Computed values

Task: estimate the rigid-ion Morse (force field) result for an AlO₄ScZn(11-20) slab in R3m (film thickness 6.4 Å).
Answer: γ_surf 1.66 J m-2

Q: What does DFT (PBEsol) give for the (110) surface of Heusler TiFe2Sn in Fm-3m (6.3 Å film) (remark: doubtful)?
A: The γ_surf is 2.35 J m-2.

Task: estimate the DFT (PBEsol) result for a SeSn₃Te₂(10-10) slab in P-3m1 (film thickness 3.8 Å).
Answer: γ_surf 0.54 J m-2

Q: What does PET-OMat-S (machine-learned potential) give for the (100) surface of Pb4SnSe5 in I4/mmm (4.3 Å film)?
A: The γ_surf is 0.17 J m-2.

Q: What does SevenNet-l3i5 (machine-learned potential) give for a HgTe₂Zn(11-20) slab in R3m (film thickness 9.1 Å)?
A: The γ_surf is 0.11 J m-2.

Task: estimate the DFT (PBE) result for a HZO(100) slab in Pmmn (film thickness 3.6 Å) (remark: doubtful: it includes the strain energy of another functional's geometry).
Answer: γ_surf 0.92 J m-2

Task: estimate the MACE-MPA-0 (machine-learned potential) result for a Fe₅Ni(100) slab in Cmmm (film thickness 8.1 Å).
Answer: γ_surf 2.34 J m-2

Q: What does PET-MAD-S 1.6 (machine-learned potential) give for the (10-10) surface of TaNb2C3 in P-3m1 (8.2 Å film)?
A: The γ_surf is 3.50 J m-2.

Q: What does PW91 give for the (001) surface of SnC in Pnnm (5.3 Å film) (remark: doubtful: it includes the strain energy of another functional's geometry)?
A: The γ_surf is 0.52 J m-2.

Task: estimate the DFT (PBE) result for an AuPb₂Sn₂(100) slab in Aea2 (film thickness 10.4 Å).
Answer: γ_surf 0.37 J m-2

Q: What does MACE-MPA-0 (machine-learned potential) give for a molybdenum phosphide(11-20) slab in P-6m2 (film thickness 8.0 Å)?
A: The γ_surf is 2.27 J m-2.

Task: estimate the EAM (force field) result for a 4H hexagonal silver(10-10) slab (film thickness 7.6 Å).
Answer: γ_surf 0.65 J m-2
Experiment gives Ag (Fm-3m) a mean surface energy of 1.14 J/m² (crystal-vapour).

Task: estimate the PBE+D3(BJ) result for a CuPt-ordered AlAs₂Ga(11-20) slab (film thickness 8.1 Å) (remark: doubtful: it includes the strain energy of another functional's geometry).
Answer: γ_surf 0.86 J m-2

Task: estimate the PET-OMat-S+D3(BJ) (machine-learned potential) result for an As₂Ba₂Cd(100) slab in Cmc2₁ (film thickness 4.6 Å).
Answer: γ_surf 0.68 J m-2

Q: What does DFT (PBEsol) give for a B1 hafnium nitride(001) slab (film thickness 6.8 Å)?
A: The γ_surf is 1.68 J m-2.

Q: What does DFT (r2SCAN) give for the (11-20) surface of GaAlPSb in P3m1 (8.2 Å film) (remark: doubtful: it includes the strain energy of another functional's geometry)?
A: The γ_surf is 0.49 J m-2.

Task: estimate the PET-OMat-S (machine-learned potential) result for the (100) surface of Zn5S4Te in I-4m2 (3.9 Å film).
Answer: γ_surf 0.25 J m-2

Task: estimate the DFT (PBE) result for a bismuth oxytelluride(100) slab in I4/mmm (film thickness 3.9 Å) (remark: doubtful: it includes the strain energy of another functional's geometry).
Answer: γ_surf 0.51 J m-2

Q: What does DFT-LDA give for the (110) surface of MnFe2Si in Fm-3m (7.8 Å film) (remark: doubtful: it includes the strain energy of another functional's geometry)?
A: The γ_surf is 2.90 J m-2.

Task: estimate the DFT (PBE) result for a CdPbTe₂(11-20) slab in R-3m (film thickness 4.5 Å).
Answer: γ_surf 0.11 J m-2

Q: What does DFT (PBE) give for a GeO₄Si(001) slab in P2₁ (film thickness 21.4 Å)?
A: The γ_surf is 1.46 J m-2.

Q: What does DFT (r2SCAN) give for an As₃GaIn₂(11-20) slab in P3m1 (film thickness 6.3 Å) (remark: doubtful: it includes the strain energy of another functional's geometry)?
A: The γ_surf is 0.61 J m-2.

Task: estimate the DFT (PBE) result for a GePt₂Si(010) slab in P2₁/m (film thickness 7.3 Å) (remark: doubtful: it includes the strain energy of another functional's geometry).
Answer: γ_surf 1.25 J m-2

Q: What does DFT (PBE) give for a Si₄TaTi(110) slab in F222 (film thickness 6.2 Å) (remark: doubtful: it includes the strain energy of another functional's geometry)?
A: The γ_surf is 2.57 J m-2.